TiW2CrN2 (P4mm) was studied in MACE-MPA-0 (machine-learned potential), where its V/N equals 11.2 Å3/atom.
ordered MgS₀.₂₅Se₀.₅Te₀.₂₅ (#21) (ordered variant in C222) was studied in r2SCAN meta-GGA, where its directionally averaged hole effective mass (harmonic mean) equals 1.321 m_0 and its energy relative to the ordered P4̄m2 structure equals -3.272 meV per atom.